Calculated properties

When Cd4TeS2Se in Cm is calculated with r2SCANh (remark: doubtful: it includes the strain energy of another functional's geometry), the energy of mixing from Cd4S3Se and Cd4Te3Se in the Cm structure is 22.44 meV/atom.